Within r²SCAN+rVV10, the (101) surface of NaCuSnTe2 (Pnma) is found to have a surface energy σ of 0.3 J m⁻².
Within r²SCAN, trigonal NaZr2CS2 (P-3m1, #164) is found to have a density of 4.55 g cm⁻³, a decomposition energy (negative if stable) of 1 meV atom⁻¹, an E_coh per atom of 5.88 eV/atom and a DOS at EF of 0.19 per eV per atom.
Within r²SCAN+rVV10, monoclinic NaPb5ScO12 (P21/m, #11) is found to have a density of 7.84 g cm⁻³, a decomposition energy (negative if stable) of 76 meV atom⁻¹ and an E_coh per atom of 4.31 eV/atom.
orthorhombic Ca4Bi6O13 (Amm2, #38) was studied in r²SCAN, where its single-particle level of the hole polaron measured from the VBM equals 1.22 eV and its self-trapped hole (STH) binding energy equals 0.39 eV.
WMn4Ge4 (I4/m) was studied in r²SCAN, where its magnetic moment per atom equals 0.0 μB per atom.
Sc18Hf4Zn41 (P3) (compare: mixture) was studied in RPBE, where its electronic band gap from the Hammer–Hansen–Nørskov (RPBE) functional equals 0.00 eV.
Within HSE06, Sr3Sc2O6 (I4/mmm) is found to have a calculated electronic band gap of 4.0 eV.
Within r²SCAN+rVV10, GaNb4S9 (P3m1) (remark: the magnetic order is undecided) is found to have a magnetic moment per atom of 0.0 μB per atom.
Within HSE06, tetragonal AgMnO4 (I41/a, #88) is found to have a calculated smallest direct gap of 1.84 eV and a calculated band gap with SOC of 1.36 eV.
monoclinic Sr9Bi2Te6 (C2/m, #12) was studied in r²SCAN+rVV10, where its density equals 4.98 g cm⁻³, its decomposition energy (negative if stable) equals 43 meV atom⁻¹ and its E_coh per atom equals 3.93 eV/atom.
Within r²SCAN, the rhombohedral LiBeVO4 (11-20) surface (R3, #146) is found to have a surface energy σ of 0.7 J m⁻².
Within HSE06, monoclinic Mg5Zn2O7 (C2/m, #12) is found to have a volume of 9 Å3/atom.
Within G0W0 from r²SCAN, Li5V4O12F (P21/c) is found to have a calculated G0W0 band gap of 4.45 eV.
orthorhombic ZnHf2O5 (Cmcm, #63) was studied in HSE06, where its calculated smallest direct gap equals 5.71 eV, its density equals 7.77 g cm⁻³ and its decomposition energy (negative if stable) equals 66 meV atom⁻¹.
Within PBE0, triclinic Tl11AuPa4F32 (P1, #1) is found to have a calculated electronic band gap of 4.8 eV.
Within r²SCAN, the (10-1) surface of ScRu2OsAlSi3 (P-1) (remark: about 0.7 eV less on a face of like energy) is found to have a depth of the valence band maximum below the vacuum level in semilocal DFT of 4.14 eV and an electron affinity at the semilocal level of 3.75 eV.